[r2SCAN+U ΔSCF] Sr3(BO3)2 (R-3c): Stokes shift of Ce³⁺ = 0.38 eV
[r2SCAN+U ΔSCF] Gd7ScSi6O24 (R3): Stokes shift of Ce³⁺ = 0.83 eV